Bi<sub>2</sub>In<sub>4</sub>Se<sub>9</sub> in P2<sub>1</sub>/m / r2SCAN, over all directions / electron effective mass: 0.28 m_0
LuGaO<sub>3</sub> in P6<sub>3</sub>cm / r2SCAN+rVV10 / electron effective mass: 0.38 m_0
Ga<sub>2</sub>TeS<sub>5</sub> in P1 / r2SCAN+rVV10, without spin-orbit coupling, over all directions / electron effective mass: 0.80 m_0
Cu<sub>2</sub>InBSe<sub>4</sub> in I-4 / r2SCAN, without spin-orbit coupling, over all directions / electron effective mass: 0.13 m_0